First-principles data

P2Te5 in Fdd2
functional: GGA-PBEsol
mean atomic volume: 36 A^3/atom

ordered Cd0.5Mg0.5S0.25Te0.5Se0.25 in Amm2
functional: Hartree-Fock+SOC
mean atomic volume: 32 A^3/atom

ZrPd2Au in I4/mmm, at 10 GPa
functional: r²SCAN+SOC
mean atomic volume: 16 A^3/atom

Ti2Pt2SnSi in P-4m2
functional: PET-OMAD-S (machine-learned potential)
mean atomic volume: 18 A^3/atom

LiPdZr4 in P4/mmm
functional: HSE06 hybrid DFT
mean atomic volume: 21 A^3/atom

CrF6 in R-3, at 2 GPa
functional: vdW-DF3-opt2
mean atomic volume: 12 A^3/atom

ordered Al0.5In0.5N in P-4m2, +1% [100] uniaxial strain
functional: r²SCAN+D3(BJ)
mean atomic volume: 13 A^3/atom

ordered GaSe0.5S0.5 in P3m1
functional: DFT-LDA
mean atomic volume: 22 A^3/atom